DFT results

| compound | space group | system | method | remark | result |
|---|---|---|---|---|---|
| diffusion of subsurface F toward the Si-terminated tetragonal WSi₂(112) surface | - | 4.8 fluorine adatoms per square nanometer (4 per cell), all left on the surface but the most weakly bound, which reaches its best buried site no deeper than 2.15 Å from its best site 2.15 to 4.3 Å down | RPBE + harmonic transition-state theory on rescaled rev-vdW-DF2 geometries and vibrations | not checked against measurements; metastable, as a structure with a displaced host atom lies lower | log10 of the rate constant in s⁻¹ (200 °C) 2.9; log10 of the rate constant in s⁻¹ (300 °C) 4.7; log10 of the rate constant in s⁻¹ (400 °C) 5.9 |
| reaction Ru(Me-amd)2(CO)2* → Ru(Me-amd)2(CO)* + CO* on Al-terminated RuAl(100) precovered with 14.9 Al per nm² | - | 1.61 nm² cell, Me-amd: N,N'-dimethylacetamidinate | rev-vdW-DF2 | this method missed its lab check on clean surfaces' barriers; the saddle has no imaginary mode on a rigid slab; the surface itself rearranges; the layer is metastable; an earlier saddle may be higher; it binds differently on the clean surface | energy of the transition state less that on the clean surface, both relative to the gas -0.12 eV |
| bare (110) surface of RuO₂ | - | ordered monolayer of the thiol C4H10S (R-SH → RS* + H*, R = butyl, H* on a surface anion), grafting density 3.4 molecules/nm², 2 per simulation cell | r2SCAN+rVV10 on rev-vdW-DF2 geometries | not checked against measurements; r2SCAN+rVV10's magnetism here may be an artefact; without spin, though the layer may be magnetic | reaction energy per molecule (from the uncoated surface and the gas, negative if favourable) -2.51 eV |
| 2H-MoS₂ | - | C–Ti complex (C_S–Ti_Mo), 2H polytype, at the measured lattice, charge 0, atom: S with 1 C at 2.01 Å, 2 Mo at 2.42 Å and 1 Ti at 2.43 Å, 2.0 Å from the defect | r2SCAN ΔSCF | such values missed their lab check, which had only other elements; less sure, as charge may have moved towards the hole | core-level S 2p binding-energy shift (relative to the perfect crystal) 0.55 eV; final-state (screening) part of the S 2p shift (relative to the perfect crystal) -0.02 eV |
| interstitial H defect in the near-interface region of a SiO₂/4H-SiC(11-20) stack | - | d = 4.3 Å from interface 1 into a-SiO₂, bonding: 1 O (q = +1), 1 Si (q = -1) | HISS | one site in one model; not converged with the cell's size; the same calculation in HSE06 missed its lab check | transition level above valence band of 4H-SiC (+1/-1) 2.79 eV |
| hexagonal Ru | P6₃/mmc | Ni_Ru-O_i pair, 96-site supercell, pair distance 1.75 Å, no shared host neighbors, O coordinated to 3 Ru | DFT (r2SCAN) | - | change in the relaxation volume on pairing -1.5 Å³; largest displacement of a host atom 0.18 Å; Bader charge of Ni 0.23 e; shortest Ni-Ru distance 2.43 Å; displacement of Ni off the lattice site 0.39 Å; Bader charge of O -0.94 e |
| the reactant complex of the gas-phase protolysis In(NH2)Cl2 + NH3 → In(NH2)2Cl + HCl | - | singlet | ωB97X-D3(BJ) | - | In-Cl distance (bond that the reaction breaks) 2.34 Å; In-Cl Mayer bond order (bond that the reaction breaks) 0.94; H-N distance (bond that the reaction breaks) 1.02 Å; H-N Mayer bond order (bond that the reaction breaks) 0.96; In-N distance (bond that the reaction forms) 2.29 Å; In-N Mayer bond order (bond that the reaction forms) 0.41 |
| bare (100) surface of TiC | - | ordered monolayer of the thiol C6H6S (R-SH → RS* + ½ H2, R = phenyl), grafting density 3.06 molecules/nm², 2 per simulation cell | r2SCAN+rVV10 on rev-vdW-DF2 geometries | this kind of calculation missed its lab check; such changes were mostly too negative | change in work function on coating -1.51 eV |